{"compound": "In2AlGaSe6", "space_group": "P1", "system": "+2.25% uniaxial strain along [001], other dimensions held", "method": "PBEsol0", "calculated band gap [eV]": 2.53}
{"compound": "Ne", "space_group": "Im-3m", "system": "+3% biaxial strain in the (001) plane, other dimensions held", "method": "revPBE0", "calculated band gap [eV]": 15.65, "experiment": "unstrained Ne (solid, Fm-3m): band gap = 21.42 eV (Wannier exciton series limit, exciton absorption spectra)"}
{"compound": "SrGa2As2", "space_group": "P63/mmc", "method": "GW (G0W0@HSE06)", "calculated band gap [eV]": 0.64}
{"compound": "CuSnO2", "space_group": "#12", "method": "HSE12", "calculated band gap [eV]": 2.61}
{"compound": "C2H5N3O3", "space_group": "#9", "system": "at 1 GPa", "method": "HSE06+D3(BJ)", "calculated band gap [eV]": 4.56}
{"compound": "NbCoSe2", "space_group": "#115", "system": "biaxially strained by +3.6% in the (001) plane", "method": "HSEsol", "calculated band gap [eV]": 0.00}
{"compound": "Ti4O5", "space_group": "#87", "method": "WC", "calculated band gap [eV]": 0.00}
{"compound": "Ga2Al2NSb3", "space_group": "#5", "method": "HSE06", "calculated band gap [eV]": 0.56}
{"compound": "Ag2HgSiSTe3", "space_group": "#8", "method": "revPBE0", "calculated band gap [eV]": 1.77}
{"compound": "Pb2Hg3SnS6", "space_group": "P3m1", "system": "on the lattice of Pb2Cd3SnS6", "method": "HSE06", "calculated band gap [eV]": 0.00}
{"compound": "ScCoBC", "space_group": "#6", "system": "Pm site ordering, fraction of unlike pairs = 100%", "method": "r²SCAN+rVV10", "calculated band gap [eV]": 0.00}
{"compound": "InSb4Se7", "space_group": "#164", "system": "constrained to the InSb4Te7 lattice", "method": "HSE06", "calculated band gap [eV]": 0.00}
{"compound": "MnGeO2", "space_group": "#36", "system": "biaxially strained by +2% in the (010) plane", "method": "HSE06", "calculated band gap [eV]": 2.34}
{"compound": "MnAl2GeO6", "space_group": "#146", "method": "PBEsol", "calculated band gap [eV]": 1.27}
{"compound": "TiSn2Se6", "space_group": "#148", "system": "constrained to the TiSn2S6 lattice", "method": "OFR2", "calculated band gap [eV]": 0.00}
{"compound": "Sb2AsTe", "space_group": "#12", "system": "[010], [100] shear strain component = +3%", "method": "HISS", "calculated band gap [eV]": 0.00}